Calculated properties

Calculations on orthorhombic Co2RuO4 [Imma, #74] with r2SCAN yield a volume per atom of 10.0 Å3/atom.
With PBEsol, we obtain for monoclinic VFe4As4 [C2/m, #12] a volume per atom of 13.9 Å3/atom.
Calculations on Na2CrO4 [Fd-3m] with HSE06 yield a theoretical energy band gap of 4.17 eV.
Calculations on rhombohedral HfGeBr6 [R-3, #148] with HSE06+D3 yield a net spin moment of 0.00 Bohr magnetons per atom.